Calculated properties

When Na₃CoO₃ (space group No. 217) (uniaxially strained by -0.75% along [001]) is calculated with PBE, the density is 2.643 g/cm³, the mean distance to the nearest neighbour is 2.029 Å, the shortest distance from Co to its first shell of neighbours is 1.785 Å, the longest distance from Co to its first shell of neighbours is 1.787 Å and the mean transverse strain is 0.224 %.

We ran PBE on TiCoMoAl (space group F-43m) and found that its volume is 14.5 Å³ per atom.

When BeTiCTe (space group No. 24) is calculated with PBEsol (remark: doubtful: it relaxed to a cell whose proportions differ from the given one's by over 8%), the formation energy is 0.07 eV per atom.

When Ta2Nb4AsP5 (space group Cm) (+2% uniaxial strain along [010]) is calculated with r2SCAN, the energy relative to the unstrained cell is 4.533 meV/atom and the uniaxial stress, positive in tension is 4.832 GPa.